Computed values

At the rev-vdW-DF2 level, an ordered monolayer of the carboxylic acid C7HF5O2 (R-COOH → RCOO* + ½ H2, R = pentafluorophenyl) on clean platinum (111) surface (3.75 molecules per square nanometre, with 2 in the computational cell) (remark: not checked against measurements) shows a reaction energy per molecule (from the uncoated surface and the gas, negative if favourable) of -0.73 eV, a reaction energy per area (from the uncoated surface and the gas, negative if favourable) of -2.7 eV/nm² and a work function of the uncoated surface of 5.99 eV.